First-principles data

With PBE0-D3(BJ)//ωB97X-D3(BJ), we obtain for the gas-phase electron-impact dissociative ionization e + ZnH(CF₃) → ZnH⁺ + CF₃ + 2e (remark: not checked against measurements) a thermochemical threshold at 0 K of 10.88 eV.

Calculations on the gas-phase dissociative ionization e⁻ + ScH(vinyl)2 → ScH(vinyl)⁺ + C2H3 + 2 e⁻ with B2GP-PLYP-D3(BJ)//ωB97X-D3(BJ) (remark: not checked against measurements) yield a thermochemical threshold at 0 K of 9.70 eV.

Calculations on the gas-phase ion-pair process e⁻ + P(OH)₃ → P(OH)₂⁺ + OH⁻ + e⁻ with PBE0-D3(BJ)//ωB97X-D3(BJ) (remark: not checked against measurements) yield a thermochemical threshold at 0 K of 10.00 eV.

With r²SCAN-D4//ωB97X-D3(BJ), we obtain for the gas-phase EI fragmentation IrCl₂(NH₂) + e⁻ → [IrCl(NH₂)]⁺ + Cl + 2e⁻ (remark: not checked against measurements) a thermochemical threshold at 0 K of 11.90 eV.